rock-salt LaSb / the relaxation of a second structure type (r2SCAN+rVV10) / calculated density-functional electronic gap in the B3 (zinc blende) structure: 1.47 eV